harmonic transition-state theory on optB88-vdW//rev-vdW-DF2 run on the reaction BH3* + F* → BH2* + HF* on Mo(110) precovered with 7.1 F per nm², 1.12 nm² cell (remark: the same calculation in rev-vdW-DF2 missed its lab check on clean surfaces' barriers; the layer rearranges into a higher form than its reference, and a lower one may exist) finished: 200 °C forward rate constant per site at unit coverages, log10(k/s⁻¹) = -1.3, 300 °C forward rate constant per site at unit coverages, log10(k/s⁻¹) = 1.4, 400 °C forward rate constant per site at unit coverages, log10(k/s⁻¹) = 3.3
harmonic transition-state theory on rev-vdW-DF2 run on elementary step B2* → 2B* on the Ru(0001) surface (remark: this method missed its lab check on barriers) finished: lg(k_fwd/s⁻¹) at 200 °C = 6.2, lg(k_fwd/s⁻¹) at 300 °C = 7.4, lg(k_fwd/s⁻¹) at 400 °C = 8.3, log10 of the reverse rate constant in s⁻¹ at 300 °C, per site at unit coverages = 8.0
harmonic transition-state theory on RPBE//rev-vdW-DF2 run on the reaction CH3C(O)CHC(CH2)O* → CH2C(O)CHC(CH2)O* + H* on Rh(211) finished: lg(k_fwd/s⁻¹) at 200 °C = 5.0, lg(k_fwd/s⁻¹) at 300 °C = 6.4, lg(k_fwd/s⁻¹) at 400 °C = 7.3, log10 of the reverse rate constant in s⁻¹ at 300 °C, per site at unit coverages = 7.4
harmonic transition-state theory on rev-vdW-DF2 run on H abstraction from adsorbed cyclopentadiene by the Ir(211) surface to form Cp(ads) and H(ads) (remark: this method missed its lab check on barriers) finished: lg(k_fwd/s⁻¹) at 200 °C = 6.5, lg(k_fwd/s⁻¹) at 300 °C = 7.6, lg(k_fwd/s⁻¹) at 400 °C = 8.4, log10 of the reverse rate constant in s⁻¹ at 300 °C, per site at unit coverages = 3.9, log10 of the reaction probability per gas-surface collision at 300 °C = 0.0
harmonic transition-state theory on rev-vdW-DF2 run on CH₃C(C)C(CH)CH₃* ⟶ CH₃C(C)CCH₃* + CH* dissociation on the mixed Ru/Si-terminated (110) facet of RuSi (CsCl type) (remark: this method missed its lab check on barriers) finished: lg(k_fwd/s⁻¹) at 200 °C = 0.0, lg(k_fwd/s⁻¹) at 300 °C = 2.4, lg(k_fwd/s⁻¹) at 400 °C = 4.1, log10 of the reverse rate constant in s⁻¹ at 300 °C, per site at unit coverages = 5.1
harmonic transition-state theory on rev-vdW-DF2 run on the reaction MoH2* + H* → MoH* + H2* on Si-terminated Mo3Si(110) (remark: this method missed its lab check on barriers) finished: 200 °C forward rate constant per site at unit coverages, log10(k/s⁻¹) = 11.6, 300 °C forward rate constant per site at unit coverages, log10(k/s⁻¹) = 11.9, 400 °C forward rate constant per site at unit coverages, log10(k/s⁻¹) = 12.2, log10 of the reverse rate constant in s⁻¹ at 300 °C, per site at unit coverages = 11.7
harmonic transition-state theory on RPBE//rev-vdW-DF2 run on the reaction CH2CHCCH* → CHCHCCH* + H* on Al-terminated θ-CuAl2(001) finished: lg(k_fwd/s⁻¹) at 200 °C = 4.1, lg(k_fwd/s⁻¹) at 300 °C = 5.7, lg(k_fwd/s⁻¹) at 400 °C = 6.8, log10 of the reverse rate constant in s⁻¹ at 300 °C, per site at unit coverages = 8.1, log10 of the reaction probability per gas-surface collision at 300 °C = 0.0
harmonic transition-state theory on RPBE//rev-vdW-DF2 run on elementary step CH₃C(CH₃)NC(CH₃)N* → CH₃C(CH₂)NC(CH₃)N* + H* at the Al/Ni-terminated (110) surface of NiAl finished: lg(k_fwd/s⁻¹) at 200 °C = 5.6, lg(k_fwd/s⁻¹) at 300 °C = 6.9, lg(k_fwd/s⁻¹) at 400 °C = 7.8, log10 of the reverse rate constant in s⁻¹ at 300 °C, per site at unit coverages = 5.3